Simulation summary

We ran r²SCAN on Zr₃Ti₄ intermetallic [P6₃/m, no. 176] and found that its G is 32.1 GPa, its tensile modulus is 87.4 GPa, its Poisson ratio is 0.36, its ρ is 5.54 g cm⁻³, its K is 104 GPa and its elastic anisotropy (universal index) is 0.86.

We ran r²SCAN+rVV10 on RbPbBiBr₆ (rubidium lead bismuth bromide) [P3̄1c, no. 163] and found that its enthalpy of formation is -1.1 eV/atom.

We ran r²SCAN on Sr(BF₄)(PF₆) [P6̄2m, no. 189] and found that its energy spacing of the two uppermost valence bands is 0.00 eV.

When AgIn₅Se₄S₄ [P4̄2m, no. 111] is calculated with r²SCAN+rVV10, the energy above the ground-state hull is 37 meV per atom, the cohesive energy of the solid is 3.47 eV/atom and the ρ is 4.99 g cm⁻³.

When Ca2AgAu2 [Immm] is calculated with r²SCAN, the ρλ figure of merit along the worst transport axis is 20.4 ×10⁻¹⁶ Ω m².

When CoIr₂ intermetallic [Cmcm, no. 63] is calculated with r²SCAN, the smallest cobalt–cobalt separation d_min is 2.58 Å, the minimum Co–Ir interatomic distance is 2.61 Å and the smallest iridium–iridium separation d_min is 2.63 Å.

When Li₂Tl₃NpS₆ (lithium thallium neptunium sulfide) [C2/m, no. 12] is calculated with r²SCAN, the minimum Np–S interatomic distance is 2.49 Å, the minimum Li–S interatomic distance is 2.67 Å and the minimum Tl–S interatomic distance is 3.05 Å.

We ran r²SCAN+rVV10 on (NH₄)₂Pd(C₂O₄)₂·2H₂O [P2₁/c, no. 14] and found that its N 2p PDOS per atom integrated over occupied states is 4.2, its occupied N 2p band centre relative to the VBM is -7.18 eV, its H 1s PDOS per atom integrated over occupied states is 0.4, its occupied H 1s band centre relative to the VBM is -7.40 eV, its Pd 4d PDOS per atom integrated over occupied states is 8.6 and its occupied Pd 4d band centre relative to the VBM is -1.24 eV.

When La₂TiN₃ (lanthanum titanium nitride) [C2/c, no. 15] is calculated with r²SCAN, the ρλ figure of merit along the worst transport axis is 56.1 ×10⁻¹⁶ Ω m².

We ran r²SCAN on V₂MnCo₉ intermetallic [P4/mmm, no. 123] and found that its electronic density of states at the Fermi level N(EF) is 0.85 per eV per atom.

When Y₂NiRh intermetallic [P4/mmm, no. 123] is calculated with r²SCAN, the plasma frequency ωp is 5.32 eV, the rms Fermi velocity ⟨v_F²⟩^(1/2) is 6.16 ×10⁵ m/s, the bulk resistivity × electron mean free path is 11.3 ×10⁻¹⁶ Ω m², the smallest intraband plasma frequency is 4.71 eV, the maximum plasma frequency is 5.60 eV and the figure of merit ρλ along the optimal transport axis is 10.7 ×10⁻¹⁶ Ω m².

We ran r²SCAN+U on Ba₃V(BO₃)₃ [R3̄, no. 148] and found that its electron effective mass along c is 3.2 m_e.